Calculated properties

With HSE06 on r²SCAN geometries, we obtain for an O atom (bonded to 4 Zn; 3.24 Å from the defect) (the lower in coupling of 2 such) at an O vacancy (charge 0; the missing O was bonded to 4 Zn; nearest metals Zn at 1.5 Å, Zn at 1.5 Å, Zn at 1.9 Å, Zn at 2.4 Å and Zn at 3.4 Å) in amorphous Ga-Zn oxide (Ga:Zn = 1:5) (remark: such values missed their lab check; a learned potential made the glass) a quadrupole coupling C_Q of ¹⁷O of 1.65 MHz.

With r2SCAN, we obtain for an O atom (bonded to 2 In and 1 Ga; 3.03 Å from the defect) at an O vacancy (charge 0; the missing O was bonded to 1 In and 2 Ga; nearest metals Ga at 1.6 Å, In at 1.7 Å, Ga at 1.9 Å, Ga at 3.0 Å and Ga at 3.4 Å) in non-crystalline In-Ga oxide of metal composition In:Ga = 1:2 (remark: such values missed their lab check; a learned potential made the glass) a quadrupole coupling C_Q of ¹⁷O of 4.21 MHz and a field-gradient asymmetry η of 0.24.

With HSE06 on r²SCAN geometries, we obtain for an O atom (bonded to 3 In; 3.78 Å from the defect) at interstitial H (charge -1; as H on metal; nearest metals In at 1.8 Å, In at 2.3 Å, In at 2.7 Å, In at 3.0 Å and Ga at 3.2 Å) in amorphous mixed oxide of indium, gallium and zinc in the atomic proportions 3:1:1 (remark: such values missed their lab check; a learned potential made the glass; usually not the lowest form at this charge) a quadrupole coupling C_Q of ¹⁷O of 5.88 MHz.

Calculations on an O atom (bonded to 2 In and 2 Ga; 2.73 Å from the defect) at interstitial H (charge -1; as H on metal; nearest metals Ga at 1.5 Å, Ga at 2.4 Å, Ga at 2.8 Å, Ga at 3.1 Å and Ga at 3.3 Å) in amorphous mixed oxide of indium, gallium and zinc in the atomic proportions 2:3:1 with r2SCAN (remark: such values missed their lab check; a learned potential made the glass; usually not the lowest form at this charge; includes a lasting rearrangement of the glass) yield a quadrupole coupling C_Q of ¹⁷O of 1.61 MHz and a field-gradient asymmetry η of 0.77.